gas-phase dissociative electron attachment e⁻ + W(O)Et4 → W(O)Et3⁻ + C2H5 by r2SCAN-D4//ωB97X-D3(BJ) (remark: not checked against measurements) => minimum energy thermochemically required for the reaction at 0 K 0.95 eV
gas-phase dissociative ionization NbF₅(thf) + e⁻ → NbF₄(thf) + F⁺ + 2 e⁻, thf: tetrahydrofuran by ωB97M-V//ωB97X-D3(BJ) (remark: not checked against measurements) => minimum energy thermochemically required for the reaction at 0 K 22.80 eV